DFT results

With optB88-vdW//rev-vdW-DF2, we obtain for CH2NH2 on W(110) (remark: the same calculation in rev-vdW-DF2 missed its lab check) a formation energy E_f with respect to gaseous CH4, NH3 and H2 of -0.17 eV.

Calculations on a shorted capacitor of tetragonal (P4mm) KNbO3 (001) between NbO2-ended SrNbO3(001) electrodes (17 cation planes thick, ending in KO, cubic perovskite SrNbO3 strained to fit the film, abrupt single-domain model, polarity named as it started) with r²SCAN+rVV10 (remark: not checked against measurements; the film lost most of its polarization as it relaxed) yield an ε_zz at the film center (relative to bulk at the same in-plane lattice) of -0.9 %.

Calculations on a stack of WS2, MoS2 and WS2 (bottom to top) in AbA CaC AbA stacking (sites lettered from the bottom, anions in capitals, strained to a common lattice) with rev-vdW-DF2 with spin-orbit coupling (remark: not checked against measurements) yield a fraction of the CBM probability density in layer 2 from the bottom of 70 % and a fraction of the CBM probability density in layer 3 from the bottom of 15 %.

Calculations on Si nitride Si-N bond cleavage by H2F3⁻ (Si(OH)3-N(SiH3)2 cluster, aqueous phase) (3 additional explicit water molecules, 1 M etchant, associative mechanism) with ωB97M-V/SMD//B3LYP-D4 (remark: this method missed its lab check) yield a free energy of the pre-reaction complex with respect to the isolated reactants at 25 °C of 8.8 kJ/mol, a first transition-state free energy referenced to the reactants at infinite separation (silicon–fluorine bond formation, 25 °C) of 46.9 kJ/mol, a free energy of intermediate 1 (adduct) at 25 °C with respect to the separated reactants of 38.0 kJ/mol, a relative free energy of the second transition structure (H transfer) at 25 °C, with the sum of the isolated reactants set to zero of 50.2 kJ/mol, a free energy of intermediate 2 (an adduct) with respect to the isolated reactants at 25 °C of 10.7 kJ/mol and a free energy at 25 °C of the third activated complex (cleavage of the Si-N bond) with the separated reactants taken as zero of 11.6 kJ/mol.

Calculations on an H at an O vacancy site in amorphous In Zn oxide with In and Zn in the atomic ratio 5:1 (E_F = E_C, 9 sampled sites capable of trapping electrons) with HSE06 (relaxed in HSE06) (remark: a learned potential made the glass; not checked against measurements) yield a percentage of sites favoring the +1 charge state energetically of 100 %.

With HSE06, we obtain for v_Al-H_i in 2H-AlN (charge -1, spin 1/2, about Cs symmetry, nucleus: N with 3 Al at 1.80 to 1.82 Å, 3.36 Å from the atom with the most spin, mean of 2 alike) (remark: the sign means little, as η is near 1) a ¹⁴N nuclear quadrupole coupling constant of -0.47 MHz and a η_Q of 0.94.

Calculations on an H at an O vacancy site in amorphous In Zn oxide with In and Zn in the atomic ratio 1:3 (Zn–H–Zn bridge in charge state 0, bonds of 1.66 and 1.67 Å, min. H···O separation 2.72 Å) with r2SCAN (remark: a learned potential made the glass) yield a Bader charge on H of -0.43 e.

Calculations on Co occupying Al sites at a symmetric tilt boundary in CsCl-type RuAl (Σ = 5, boundary plane (310), tilt axis [001]) (solute coverage 1.18 atoms/nm²) with LDA yield a magnetic moment of the Co impurity of 1.18 μB.

With HSE06-D3(BJ)//r²SCAN+rVV10, we obtain for the etch step (*O)2SiF2 + HF(g) + H2O(g) → (*O)SiF3 + *OH + H2O(g) (HF breaking the Si-O back bond, with H2O as the proton's relay) on amorphous SiO2 with 4.1 OH per nm² (at a site where one Si atom starts bonded to F at 1.58, F at 1.58, O at 1.59, O at 1.61 Å, 1.45 nm² cell) (remark: not checked against measurements; a better way to the gas may need less; one patch of a glass that a learned potential made; one site of one small amorphous model; the reference surface relaxed to a lower form; the surface is metastable, as it has a lower form) a desorption energy (E_des) of the gas-phase product of 0.70 eV.

Calculations on RuO4 adsorbed on Ru(0001) precovered with 9.8 O per nm² (1.02 nm² cell) with optB88-vdW//rev-vdW-DF2 (remark: the same calculation in rev-vdW-DF2 missed its lab check on clean surfaces; an adsorbed state may be short-lived; it may split as it lands; a ligand has nearly left the adsorbed molecule; it binds differently on the clean surface) yield an E_ads − E_ads(clean surface), positive if weaker of 2.37 eV.

With r2SCAN, we obtain for an O atom (bonded to 1 In and 2 Zn; 3.03 Å from the defect) at an O vacancy (charge +2; the missing O was bonded to 3 In and 1 Zn; nearest metals In at 2.4 Å, In at 2.5 Å, Zn at 2.7 Å, In at 2.9 Å and Zn at 3.1 Å) in amorphous In-Ga-Zn-O (In:Ga:Zn = 5:1:6) (remark: not checked against measurements; a learned potential made the glass; without the cell's charged background, about 0.2 eV higher per unit of positive charge; with the core hole its sign may differ) an initial-state ΔBE(O 1s) vs. the O mean in the defect-free film of -0.09 eV and an initial-state ΔBE(O 1s) vs. the same atom without the defect of -0.04 eV.

Calculations on a random distribution of Si on the Ti sublattice of TiC (space group Fm-3m, No. 225) (c = 12.0/100 per lattice site, or 24% relative to Ti sites only) with r²SCAN on PBEsol geometries yield an approximate percentage of the projected density of states at E_F on Ti atoms of 63 %, an approximate percentage of the projected density of states at E_F on C atoms of 34 % and an approximate percentage of the projected density of states at E_F on Si atoms of 2 %.

With harmonic transition-state theory on rev-vdW-DF2, we obtain for the reaction CO* → C* + O* on Al/Ni-terminated NiAl(110) precovered with 8.5 CO per nm² (0.94 nm² cell) (remark: this method missed its lab check on clean surfaces' barriers; the surface itself rearranges; the barrier may be too high, as the path starts above the reactants' lowest state; the saddle has no imaginary mode on a rigid slab; the saddle is mainly another motion than the bond's breaking) a log10 of the reverse rate constant in s⁻¹ at 300 °C, per site at unit coverages of -3.4.

Calculations on Al(CH3)Cl* dissociation into AlCl* and CH3* on the Al-terminated θ-CuAl2(001) surface with RPBE//rev-vdW-DF2 yield an activation barrier relative to the adsorbed reactant of 0.64 eV.

Calculations on rock-salt MgO ((001) film clamped to the lattice of NbN, space group I4/mmm, pseudocubic axes a ≤ b, single domain at 0 K and fixed strain) with r²SCAN+rVV10 with PBEsol's Born charges and ε∞ (remark: not checked against measurements; r2SCAN+rVV10 misses the rise in permittivity seen in real (Be,Mg)O films) yield an effective dielectric constant perpendicular to the film plane over a ±1 MV/cm field range of 6.74, a field-induced polarization perpendicular to the film at 1 MV/cm of 0.51 μC/cm² and an energy-storage density W at 1 MV/cm normal to the film of 0.25 J/cm³.

With HSE06, we obtain for the point defect C_i in sapphire (Al2O3) (spin magnetic moments of 1 and 0 μB in charge states +1 and 0, respectively, metastable in charge state +1) (remark: one charge is never the lowest (negative U); such barriers missed their lab check, and real ones can be far lower) a classical electron capture barrier at charge +1 from the configuration coordinate diagram of 1.43 eV, an E_b (Marcus), electron capture, q = +1 of 1.49 eV, a classical barrier for hole capture at charge state 0 (configuration-coordinate diagram) of 1.04 eV and a Marcus barrier height for hole trapping at the defect with charge 0 of 0.85 eV.